Computed values

## the reaction CH3CCHC(CH3)O* → CH3CCHCCH3* + O* on Al/Cu-terminated θ-CuAl2(101)
harmonic transition-state theory on rev-vdW-DF2 results
remark: this method missed its lab check on barriers; the surface itself rearranges
log₁₀ of the forward rate constant k$_{f}$ (s⁻¹) at 200 °C: 7.6
log₁₀ of the forward rate constant k$_{f}$ (s⁻¹) at 300 °C: 8.7
log₁₀ of the forward rate constant k$_{f}$ (s⁻¹) at 400 °C: 9.5
log10 of the reverse reaction rate per site in s⁻¹ at unit coverages and 300 °C: -1.0

## reaction Al(N(CH3)3)* → Al* + N(CH3)3* on Al-terminated D023-ZrAl3(110)
harmonic transition-state theory on optB88-vdW//rev-vdW-DF2 results
remark: the same calculation in rev-vdW-DF2 missed its lab check on barriers
log₁₀ of the forward rate constant k$_{f}$ (s⁻¹) at 200 °C: 9.8
log₁₀ of the forward rate constant k$_{f}$ (s⁻¹) at 300 °C: 10.4
log₁₀ of the forward rate constant k$_{f}$ (s⁻¹) at 400 °C: 10.9
log10 of the reverse reaction rate per site in s⁻¹ at unit coverages and 300 °C: 7.4

## reaction Rh(MeCp)(chd)* + O* → Rh(chd)* + cyclo[C(CH3)(O)CHCHCHCH]* on Rh(100), chd: 1,3-cyclohexadiene
harmonic transition-state theory on rev-vdW-DF2 results
remark: this method missed its lab check on barriers; an adsorbed state has a lower form, perhaps behind a barrier; the path may rise further; only an estimate, as no saddle converged
common logarithm of the rate constant of the forward reaction in s⁻¹ per site, at 200 °C and unit coverages: 7.2
common logarithm of the rate constant of the forward reaction in s⁻¹ per site, at 300 °C and unit coverages: 8.0
common logarithm of the rate constant of the forward reaction in s⁻¹ per site, at 400 °C and unit coverages: 8.5

## the reaction N2H4* → 2 NH2* on Ir(111) precovered with 2.9 PF3 per nm², 1.03 nm² cell
harmonic transition-state theory on optB88-vdW//rev-vdW-DF2 results
remark: the same calculation in rev-vdW-DF2 missed its lab check on clean surfaces' barriers; the barrier may be too low, as DFT didn't follow the whole path
log₁₀ of the forward rate constant k$_{f}$ (s⁻¹) at 200 °C: 10.7
log₁₀ of the forward rate constant k$_{f}$ (s⁻¹) at 300 °C: 11.1
log₁₀ of the forward rate constant k$_{f}$ (s⁻¹) at 400 °C: 11.4
log10 of the reverse reaction rate per site in s⁻¹ at unit coverages and 300 °C: 2.2

## reaction cyclo[CCHCHCHCH]* → CHCHCHCHC* on Si-terminated hexagonal MoSi2(10-11)
harmonic transition-state theory on optB88-vdW//rev-vdW-DF2 results
remark: the same calculation in rev-vdW-DF2 missed its lab check on barriers
log₁₀ of the forward rate constant k$_{f}$ (s⁻¹) at 200 °C: 0.5
log₁₀ of the forward rate constant k$_{f}$ (s⁻¹) at 300 °C: 2.7
log₁₀ of the forward rate constant k$_{f}$ (s⁻¹) at 400 °C: 4.2
log10(k$_{rev}$/s⁻¹) at 300 °C: 0.4

## reaction H2* → 2 H* on Si-terminated IrSi(011) (axes b < a < c) precovered with 12.7 H per nm², supercell area of 1.57 nm²
harmonic transition-state theory on RPBE//rev-vdW-DF2 results
remark: DFT didn't follow the whole path
log₁₀ of the forward rate constant k$_{f}$ (s⁻¹) at 200 °C: 7.9
log₁₀ of the forward rate constant k$_{f}$ (s⁻¹) at 300 °C: 8.4
log₁₀ of the forward rate constant k$_{f}$ (s⁻¹) at 400 °C: 8.8
log10 of the reverse reaction rate per site in s⁻¹ at unit coverages and 300 °C: 9.8
common logarithm of the reaction probability per surface collision from the gas phase at 300 °C, layer blocking not included: -3.8

## the reaction C2* → 2 C* on Si/Ti-terminated Ti5Si3(0001)
harmonic transition-state theory on r2SCAN+rVV10//rev-vdW-DF2 results
remark: the same calculation in rev-vdW-DF2 missed its lab check on barriers; run without spin, with rev-vdW-DF2's change with spin added; the program warned about an electronic state; an adsorbed atom has sunk below the surface
log₁₀ of the forward rate constant k$_{f}$ (s⁻¹) at 200 °C: 8.8
log₁₀ of the forward rate constant k$_{f}$ (s⁻¹) at 300 °C: 9.6
log₁₀ of the forward rate constant k$_{f}$ (s⁻¹) at 400 °C: 10.1
log10 of the reverse reaction rate per site in s⁻¹ at unit coverages and 300 °C: -23.5

## the reaction RuCl2(CO)3* → RuCl2(CO)2* + CO* on Al/Ru-terminated RuAl(110)
harmonic transition-state theory on rev-vdW-DF2 results
remark: this method missed its lab check on barriers; the barrier may be too low, as DFT didn't follow the whole path; it probably has a faster way to split
log₁₀ of the forward rate constant k$_{f}$ (s⁻¹) at 200 °C: 9.9
log₁₀ of the forward rate constant k$_{f}$ (s⁻¹) at 300 °C: 10.4
log₁₀ of the forward rate constant k$_{f}$ (s⁻¹) at 400 °C: 10.8
log10 of the reverse reaction rate per site in s⁻¹ at unit coverages and 300 °C: 3.4
log10 of the reaction probability per incident gas molecule at 300 °C: 0.0

## reaction AlCpI* → Al(Cp)* + I* on Al/Ir-terminated IrAl(110)
harmonic transition-state theory on RPBE//rev-vdW-DF2 results
remark: an adsorbate's ring lies on the surface, and has nearly left its metal; the saddle has no imaginary mode on a rigid slab; close to its periodic image, so may depend on the cell's size
log₁₀ of the forward rate constant k$_{f}$ (s⁻¹) at 200 °C: 2.0
log₁₀ of the forward rate constant k$_{f}$ (s⁻¹) at 300 °C: 3.8
log₁₀ of the forward rate constant k$_{f}$ (s⁻¹) at 400 °C: 5.0

## the reaction N2H4* → NH2NH* + H* on Mo(321) precovered with 2.7 CH2CHCH2 per nm², 1.11 nm² cell
harmonic transition-state theory on optB88-vdW//rev-vdW-DF2 results
remark: the same calculation in rev-vdW-DF2 missed its lab check on clean surfaces' barriers; the layer rearranges into a higher form than its reference, and a lower one may exist
log₁₀ of the forward rate constant k$_{f}$ (s⁻¹) at 200 °C: 10.1
log₁₀ of the forward rate constant k$_{f}$ (s⁻¹) at 300 °C: 10.5
log₁₀ of the forward rate constant k$_{f}$ (s⁻¹) at 400 °C: 10.8

## the reaction PtF4* → PtF3* + F* on Si-terminated PtSi(011) (axes b < a < c) precovered with 12.7 Pt per nm², 1.58 nm² cell
harmonic transition-state theory on optB88-vdW//rev-vdW-DF2 results
remark: the same calculation in rev-vdW-DF2 missed its lab check on clean surfaces' barriers; the surface itself rearranges; the layer rearranges into a lower form than its reference; an adsorbed state may be short-lived; the layer has a lower arrangement that the search missed; counts from the reactant's rearranged layer; the top may be too high, as its layer is in a higher form than the reactant's; the layer is metastable
log₁₀ of the forward rate constant k$_{f}$ (s⁻¹) at 200 °C: 13.0
log₁₀ of the forward rate constant k$_{f}$ (s⁻¹) at 300 °C: 13.1
log₁₀ of the forward rate constant k$_{f}$ (s⁻¹) at 400 °C: 13.1

## Cl transfer to the surface (SiHCl$_{3}$* → SiHCl$_{2}$* + Cl*) on the Si-terminated TaSi$_{2}$(10-12) slab with a preadsorbed Br layer of 7.9 atoms nm⁻², supercell area of 1.53 nm²
harmonic transition-state theory on rev-vdW-DF2 results
remark: this method missed its lab check on clean surfaces' barriers; the surface itself rearranges; the layer has a lower arrangement that the search missed; the layer rearranges into a higher form than its reference, and a lower one may exist; may include a further rebuilding of the surface; only an estimate, as no saddle converged
log₁₀ of the forward rate constant k$_{f}$ (s⁻¹) at 200 °C: -14.6
log₁₀ of the forward rate constant k$_{f}$ (s⁻¹) at 300 °C: -10.0
log₁₀ of the forward rate constant k$_{f}$ (s⁻¹) at 400 °C: -6.8

## Cl transfer to the surface (MoO$_{2}$Cl$_{2}$* → MoO$_{2}$Cl* + Cl*) on the Si-terminated Mo$_{3}$Si(110) slab with a preadsorbed Mo layer of 17.7 atoms nm⁻², supercell area of 1.35 nm²
harmonic transition-state theory on optB88-vdW//rev-vdW-DF2 results
remark: the same calculation in rev-vdW-DF2 missed its lab check on clean surfaces' barriers; an adsorbed state may be short-lived; it may split as it lands; may be too fast, as any rise to the separated fragments isn't counted
log₁₀ of the forward rate constant k$_{f}$ (s⁻¹) at 200 °C: 12.2
log₁₀ of the forward rate constant k$_{f}$ (s⁻¹) at 300 °C: 12.2
log₁₀ of the forward rate constant k$_{f}$ (s⁻¹) at 400 °C: 12.3

## CNH* → CN* + H* on Pt(111)
harmonic transition-state theory on r2SCAN+rVV10//rev-vdW-DF2 results
remark: the same calculation in rev-vdW-DF2 missed its lab check on barriers
log₁₀ of the forward rate constant k$_{f}$ (s⁻¹) at 200 °C: 2.9
log₁₀ of the forward rate constant k$_{f}$ (s⁻¹) at 300 °C: 4.5
log₁₀ of the forward rate constant k$_{f}$ (s⁻¹) at 400 °C: 5.7
log10 of the reverse reaction rate per site in s⁻¹ at unit coverages and 300 °C: 6.9

## the reaction Al(CH3CH(CH2)CH3)Cl* → AlCl* + CH3CH(CH2)CH3* on Al-terminated NiAl(100)
harmonic transition-state theory on optB88-vdW//rev-vdW-DF2 results
remark: the same calculation in rev-vdW-DF2 missed its lab check on barriers; the saddle has no imaginary mode on a rigid slab; the barrier may be too low, as DFT didn't follow the whole path
log₁₀ of the forward rate constant k$_{f}$ (s⁻¹) at 200 °C: 9.1
log₁₀ of the forward rate constant k$_{f}$ (s⁻¹) at 300 °C: 9.7
log₁₀ of the forward rate constant k$_{f}$ (s⁻¹) at 400 °C: 10.1
log10 of the reverse reaction rate per site in s⁻¹ at unit coverages and 300 °C: 4.7

## reaction Hf(CH3)(Cp)* → Hf(CH3)* + (Cp)* on Hf/N-terminated HfN(100)
harmonic transition-state theory on RPBE//rev-vdW-DF2 results
remark: DFT didn't follow the whole path
log₁₀ of the forward rate constant k$_{f}$ (s⁻¹) at 200 °C: -7.2
log₁₀ of the forward rate constant k$_{f}$ (s⁻¹) at 300 °C: -3.7
log₁₀ of the forward rate constant k$_{f}$ (s⁻¹) at 400 °C: -1.3
log10 of the reverse reaction rate per site in s⁻¹ at unit coverages and 300 °C: 7.9